scandium hafnium arsenide (Sc3HfAs4) (Pm-3m, #221) / r²SCAN / r2SCAN electron-phonon resistivity at 300 K in the lowest-resistivity direction: 18.89 micro-ohm cm / resistivity anisotropy ρ_max/ρ_min (r2SCAN): 1.00 / phonon-limited resistivity at 77 K from the Ziman formula (r2SCAN): 2.56 micro-ohm cm / temperature coefficient of the phonon-limited resistivity at 300 K in r2SCAN: 0.373 % per K / Drude relaxation time at 300 K: 16.0 fs / Drude plasma frequency calculated with r2SCAN: 4.02 eV
As1 Ge1 P1 Zn1 (Cc, #9), (010)-oriented surface / r²SCAN / IP: 5.36 eV
potassium strontium tantalum oxide (KSr3Ta4O12) (P4/mmm, #123) / r²SCAN / modulus of rigidity (G): 104 GPa / elastic modulus (E): 266 GPa
cobalt aluminum boride (Co10Al3B8) (Immm, #71) / r²SCAN / E_form: -0.31 eV per atom